Calculations on a substitutional antimony impurity at the gallium site (SbGa) in wurtzite GaN (defect charge +1, spin moment 1 μB, scattering by free carriers excluded, direction-averaged) with PBEsol (partly with r²SCAN force constants) + T-matrix and Boltzmann transport (remark: the same calculation in r2SCAN missed its lab check on dopants that give free carriers; the defect's scattering is probably a little low; leaves out scattering by the defect's spin or reorientation) yield a threshold defect concentration (lowering the lattice thermal conductivity at 300 K by 10%) of 2e+18 cm⁻³ and a threshold defect concentration (lowering the lattice thermal conductivity at 300 K by 50%) of 4.3e+19 cm⁻³.

Calculations on a substitutional gadolinium impurity at the indium site (GdIn) in bixbyite In2O3 (In site with C2 symmetry, neutral charge state) with r²SCAN + T-matrix and Boltzmann transport (remark: this method missed its lab check) yield a threshold defect concentration (lowering the lattice thermal conductivity at 300 K by 10%) of 2.1e+20 cm⁻³.